Calculated properties

gas-phase reaction Rh(Me-amd)(cod) + H2 → RhH(cod) + HMe-amd, Me-amd: N,N'-dimethylacetamidinato, cod: 1,5-cyclooctadiene / r2SCAN-D4//PBE0-D3(BJ) (remark: not checked against measurements; the saddle lies below the separated products; oxidative addition wasn't searched) / single-step enthalpy of the transition state relative to separated reactants at 298 K: 61.4 kJ/mol
Σ9 (111)/(-1-15)[1-10] asymmetric tilt grain boundary in fluorite CoSi2 / r²SCAN (remark: not checked against measurements) / grain boundary energy: 1.015 J/m2 / V<sub>xs</sub>/A: 0.25 Å